Computed values

| Compound | Space group | Case | Theory | Computed band gap E_g [eV] |
|---|---|---|---|---|
| Nb2Ti2CN | Pm | on the lattice of Hf2Ti2CN | HSE | 0.00 |
| CdZn5S4Te2 | P3m1 | - | HSE12s | 0.50 |
| CaMg2CdO4 | Cmmm | - | vdW-DF2 | 2.05 |
| Al4TeSe2S | Pm | - | r²SCAN+D3(BJ) | 1.44 |
| Rb2PdHg2Cl8 | C2/m | +2.25% shear strain between [010] and [001] | HSE12 | 3.89 |
| calcium carbodiimide | P6_3/mmc | - | AM05 | 3.63 |
| InAl3PAs3 | Pmm2 | -3% uniaxial strain along [010] | DD-r²SCANH | 1.88 |
| Ge2Sn2TeSSe2 | Cm | - | HSE | 0.40 |
| CsNaLi4AsP | Pmm2 | - | HSE | 0.92 |
| Au2CdGeTe4 | I-4 | - | r²SCAN | 0.00 |
| La3Zr2N4 | P-3m1 | - | HSE | 0.00 |
| Fr2NaTlF6 | Fm-3m | - | GGA-PBEsol | 3.60 |